r2SCAN predicts that a neutral Tl-site vacancy in OsTl2NiO6 (Fm-3m) (40-atom cell, from the pure elements) (remark: not the ground state; doubtful) has a formation energy of 1.97 eV.
LDA predicts that Na3CuHg2Ge2S8 (C2) (remark: doubtful: it includes the strain energy of another functional's geometry) has an energy of mixing from Na2HgGeS4 and Cu2HgGeS4 in the I-42m structure of 27.50 meV/atom.